We ran RPBE ΔSCF on r2SCAN+rVV10 geometries on an O atom (bonded to C, and to Ti of the surface) of intact adsorbed CO on TiSi2(001) (Strukturbericht C54, clean surface) (adsorbate coverage of 0.64 per nm²) (remark: its lab check passed, but had no case like this; the thin slab distorts; the surface is metastable, as it has a lower form) and found that its binding energy of the O 1s photoemission line (zero at the Fermi level, calibrated using one measured line) is 530.63 eV. We ran DFT (PBEsol) on a single W adatom on W(110) with the in-plane lattice compressed by 1.5% in both directions (remark: not checked against measurements) and found that its lowest hopping diffusion barrier is 0.939 eV. When the gas-phase reaction Hf(N(CH3)2)3Cp + Si(NH2)4 → Hf(NHSi(NH2)3)(N(CH3)2)2Cp + HN(CH3)2 (second reactant: a molecular model of an amino group; surface modeled: silicon nitride) is calculated with PW6B95-D3(BJ)//ωB97X-D3(BJ) (remark: not checked against measurements; the new group bends back onto the metal, which a surface may not allow), the enthalpy change of the reaction at 298 K is -26.7 kJ/mol. We ran HSE06 (partly with r2SCAN force constants) + T-matrix and Boltzmann transport on interstitial Pt in diamond cubic Si in Fd-3m (neutral, 1e20 defects/cm³) (remark: the same calculation in r2SCAN missed its lab check; from a small supercell, whose images affect the defect strongly; rough, as an atom is too loosely held to be harmonic) and found that its lattice contribution to the thermal conductivity at 200 K is 72.5 W/m-K, its lattice contribution to the thermal conductivity at 400 K is 46.8 W/m-K and its lattice contribution to the thermal conductivity at 600 K is 35.6 W/m-K. We ran B2GP-PLYP-D3(BJ)//ωB97X-D3(BJ) on gaseous InMeI2 (name: diiodo(methyl)indium) (remark: not checked against measurements) and found that its vertical ionisation energy (VIE) is 9.18 eV, its adiabatic ionization energy is 8.74 eV and its adiabatic electron affinity is 1.70 eV. When the reaction cyclo[C(CCH2)CCHCHCH]* → cyclo[C(C)CCHCHCH]* + CH2* on Ni/Si-terminated NiSi(111) is calculated with RPBE//rev-vdW-DF2 (remark: the barrier may be too low, as DFT didn't follow the whole path), the activation energy from the adsorbed reactant is 1.25 eV. When Ni(CH3CH(CH3)NC(CH3)NC(CH3)CH3)(iPr-amd) adsorbed on Al/Ni-terminated NiAl(110) (iPr-amd: N,N'-diisopropylacetamidinate) is calculated with r2SCAN+rVV10//rev-vdW-DF2 (remark: the same calculation in rev-vdW-DF2 missed its lab check; some starts fell apart, so it may be short-lived), the formation energy referenced to solid Ni and gas-phase CH4, NH3 and H2 is 14.37 eV. We ran r2SCAN+rVV10 on the ligand transfer Cl* + H(Me2amd) → Me2amd* + HCl (Me2amd = N,N'-dimethylacetamidinate), which hands Me2amd to a top Cu atom (originally bonded to 4 Cl) on CuCl2 surface with (001) orientation (in-plane supercell area: 1.67 nm2) (remark: a lower magnetic state may exist; its electronic state is in doubt; the saddle may be that of another motion) and found that its atomic charge of the reacting Cl atom at the transition state from Bader analysis is -0.32 e and its atomic charge of the reacting H atom at the transition state from Bader analysis is 0.33 e.